Calculated properties

When CdO2Sn (#99) (at 1.5 gigapascals) is calculated with HSE06@PBE, the calculated band gap is 0.9 eV.
When CdCuO4Sn2 (#44) is calculated with DFT-LDA, the magnetic moment is 0.0 μB per atom.